Computed values

We ran DFT-HSE06 on a Ga dangling bond (backed by two As and one O) with added O near the interface of Al2O3 on cation-terminated In0.5Ga0.5As(001) (0.4 Å into the In0.5Ga0.5As from interface 1, the upper cation-terminated (001) face of In0.5Ga0.5As against Al2O3) (remark: one site in one model; shallow levels aren't counted; a lower structure may be missing; the passivant also bonds to other atoms; includes a wider rearrangement of the stack) and found that its stable charge with the Fermi level at the VBM of In0.5Ga0.5As is 1 e and its stable charge with the Fermi level at the CBM of In0.5Ga0.5As is -1 e.